{"compound": "TiNbPdZn", "space_group": "P4mm", "system": "neutral O interstitial, 32-atom cell", "method": "DFT (r2SCAN)", "density of states within about 0.4 eV of the Fermi energy [states/eV per atom]": 0.671}
{"compound": "trigonal Zr3CoAl3Sn2", "space_group": "P31m, No. 157", "system": "neutral V(Al) defect, 27-atom supercell", "method": "DFT (PBEsol)", "remark": "doubtful: the cells may be in different spin or electronic states, so their differences needn't come from the stated change", "density of states within about 0.4 eV of the Fermi energy [states/eV per atom]": 0.690}
{"compound": "monoclinic TaRh2", "space_group": "C2/m, No. 12", "method": "DFT (LDA)", "density of states within about 0.4 eV of the Fermi energy [states/eV per atom]": 1.086}
{"compound": "Pt5SSe5Te4", "space_group": "P3m1", "system": "Sb substituting for Se (site 4 of 5), 1 in 15", "method": "rVV10", "density of states within about 0.4 eV of the Fermi energy [states/eV per atom]": 0.386}
{"compound": "monoclinic IrPt3Si4", "space_group": "Pm, No. 6", "system": "Ag(Pt) defect (site 3 of 3), Ag doping level: 16.7%", "method": "MS-B86bl", "density of states within about 0.4 eV of the Fermi energy [states/eV per atom]": 0.235}
{"compound": "tetragonal Y2SbTe", "space_group": "P4/mmm, No. 123", "system": "Ge(Sb) defect, 1 out of 8", "method": "r2SCAN+SOC", "density of states within about 0.4 eV of the Fermi energy [states/eV per atom]": 0.335}
{"compound": "Hf3AlN", "space_group": "Cmcm", "system": "F substituting for N, 1 in 6", "method": "DFT (r2SCAN)", "density of states within about 0.4 eV of the Fermi energy [states/eV per atom]": 0.476}
{"compound": "cubic MgScRh4", "space_group": "F-43m, No. 216", "system": "neutral H(i) defect, 24-atom supercell", "method": "WC", "density of states within about 0.4 eV of the Fermi energy [states/eV per atom]": 0.757}
{"compound": "orthorhombic Ir2PbGe", "space_group": "Pmc21, No. 26", "method": "r2SCAN-L", "density of states within about 0.4 eV of the Fermi energy [states/eV per atom]": 0.497}
{"compound": "tetragonal Y2RuNi3P4", "space_group": "P-4m2, No. 115", "method": "HSE12s", "density of states within about 0.4 eV of the Fermi energy [states/eV per atom]": 0.337}
{"compound": "trigonal LaPdIn", "space_group": "P31m, No. 157", "method": "hybrid DFT (HSE06)", "density of states within about 0.4 eV of the Fermi energy [states/eV per atom]": 0.575}
{"compound": "tetragonal Ti2NbSi2", "space_group": "P4/mbm, No. 127", "system": "Sc(Ti) defect, 1 out of 12", "method": "DFT (PBEsol)", "density of states within about 0.4 eV of the Fermi energy [states/eV per atom]": 0.542}
{"compound": "Ru3RhAl4", "space_group": "Fmmm", "method": "DFT (LDA)", "remark": "doubtful", "density of states within about 0.4 eV of the Fermi energy [states/eV per atom]": 0.596}
{"compound": "cubic TaNbW2", "space_group": "F-43m, No. 216", "method": "HISS", "density of states within about 0.4 eV of the Fermi energy [states/eV per atom]": 0.617}
{"compound": "triclinic SrZn3Ga9", "space_group": "P-1, No. 2", "system": "neutral V(Ga) defect (6-fold site), 26-atom supercell", "method": "r2SCAN+SOC", "density of states within about 0.4 eV of the Fermi energy [states/eV per atom]": 0.341}
{"compound": "rhombohedral RuPt", "space_group": "R-3m, No. 166", "system": "neutral V(Pt) defect, 32-atom supercell", "method": "DFT (PBEsol)", "density of states within about 0.4 eV of the Fermi energy [states/eV per atom]": 1.251}
{"compound": "monoclinic Zr8C3N4", "space_group": "C2/m, No. 12", "system": "neutral C(N) defect (site 2 of 3), 30-atom supercell", "method": "hybrid DFT (HSE06)", "density of states within about 0.4 eV of the Fermi energy [states/eV per atom]": 0.195}
{"compound": "cubic Ni7Zn", "space_group": "Fm-3m, No. 225", "system": "Pt(Ni) defect (next to 12 Ni), 1 out of 28", "method": "BEEF-vdW", "density of states within about 0.4 eV of the Fermi energy [states/eV per atom]": 1.289, "spin polarisation near the Fermi level [%]": -52.39, "maximum local spin moment [μB]": 0.559}
{"compound": "rhombohedral Mo2AlC", "space_group": "R3m, No. 160", "method": "HSEsol+SOC", "density of states within about 0.4 eV of the Fermi energy [states/eV per atom]": 0.406}
{"compound": "orthorhombic GeSi3C3Sn", "space_group": "Amm2, No. 38", "system": "N(C) defect (4-fold site), 1 out of 12", "method": "DFT (r2SCAN)", "density of states within about 0.4 eV of the Fermi energy [states/eV per atom]": 0.062}
{"compound": "tetragonal La8Sn5P", "space_group": "I-4, No. 82", "method": "mBEEF", "density of states within about 0.4 eV of the Fermi energy [states/eV per atom]": 0.692}
{"compound": "Mg3Au2Zn4", "space_group": "C2/m", "system": "Li substituting for Zn (next to 2 Au, 6 Mg and 2 Zn), 1 in 16", "method": "r2SCAN+SOC", "density of states within about 0.4 eV of the Fermi energy [states/eV per atom]": 0.287}
{"compound": "monoclinic Sc5S2", "space_group": "C2/c, No. 15", "method": "DFT (PBEsol)", "density of states within about 0.4 eV of the Fermi energy [states/eV per atom]": 1.022}
{"compound": "tetragonal Pt9CuZn2", "space_group": "P4/mmm, No. 123", "system": "Ga(Zn) defect, 1 out of 8", "method": "DFT (r2SCAN)", "density of states within about 0.4 eV of the Fermi energy [states/eV per atom]": 0.736}
{"compound": "monoclinic Sc6Au5Ga", "space_group": "C2/m, No. 12", "method": "DFT (PBEsol)", "density of states within about 0.4 eV of the Fermi energy [states/eV per atom]": 0.799}
{"compound": "cubic Nb6MoSn", "space_group": "Pm-3, No. 200", "system": "neutral V(Nb) defect, 32-atom supercell", "method": "hybrid DFT (HSE06)", "density of states within about 0.4 eV of the Fermi energy [states/eV per atom]": 0.648}
{"compound": "monoclinic NbB3", "space_group": "C2/c, No. 15", "system": "Ta(Nb) defect, Ta doping level: 8.33%", "method": "DFT (r2SCAN)", "density of states within about 0.4 eV of the Fermi energy [states/eV per atom]": 0.231}
{"compound": "monoclinic Hf6CN5", "space_group": "P2/m, No. 10", "system": "neutral O(i) defect, 24-atom supercell", "method": "OFR2", "density of states within about 0.4 eV of the Fermi energy [states/eV per atom]": 0.198}
{"compound": "orthorhombic TaIr5", "space_group": "Cmmm, No. 65", "system": "neutral V(Ta) defect, 36-atom supercell", "method": "N12", "density of states within about 0.4 eV of the Fermi energy [states/eV per atom]": 0.828}
{"compound": "hexagonal Ta2AgAl3", "space_group": "P63/mmc, No. 194", "system": "neutral V(Ag) defect, 36-atom supercell", "method": "r2SCAN-L", "density of states within about 0.4 eV of the Fermi energy [states/eV per atom]": 0.297}
{"compound": "hexagonal Ni2Ge (dinickel germanide)", "space_group": "P63/mmc, No. 194", "system": "Mo(Ge) defect, Mo doping level: 25%", "method": "DFT (LDA)", "density of states within about 0.4 eV of the Fermi energy [states/eV per atom]": 0.722}
{"compound": "Zr2CuAs4", "space_group": "P-4m2", "system": "neutral Cu vacancy, 28-atom cell", "method": "r2SCAN+SOC", "density of states within about 0.4 eV of the Fermi energy [states/eV per atom]": 0.234}